At the RPBE ΔSCF on r2SCAN+rVV10 geometries level, a surface Ni atom (bonded to 4 Si, and to 2 C of the adsorbate; 0.3 Å above the adsorbate-free surface's top heavy atom) beside intact adsorbed pyrrole on clean NiSi(010) (Pnma setting, b the shortest axis) (coverage 0.89 per nm²) (remark: its lab check passed, but had no case like this; the thin slab distorts; the surface is metastable, as it has a lower form; its calibration, in a metal, may not carry over) shows a Ni 2p3/2 binding energy (referenced to the Fermi level, calibrated to one measured line) of 853.21 eV.